Simulation summary

formula & symmetry & case & theory & remark & result \\
\hline
PuAl3 & Pm-3m & neutral Pu vacancy, 32-atom cell & DFT (PBEsol) & not the ground state & mean outward shift of the defect site's first shell of neighbours -0.085 Å; largest shift of a host atom 0.085 Å \\
Pt$_{2}$Au$_{2}$Mg$_{3}$Ag & #166 & - & DFT (PBEsol) & - & formation energy -0.37 eV per atom \\
MnPt$_{4}$Pd$_{3}$ & #139 & neutral O interstitial ($\mathrm{O_{i}}$), cell size N$_{atoms}$ = 32 & DFT (PBEsol) & - & density of states within about 0.4 eV of the Fermi level 1.079 states/eV per atom; spin polarisation near the Fermi level 17.16 %; net spin moment of the cell 17.39 μB; largest spin moment on one atom 3.710 μB \\
K$_{2}$PtAs$_{2}$(100) surface & #63 & t$_{film}$ = 12.6 Å & DFT (PBEsol) & - & surface energy 0.31 J/m² \\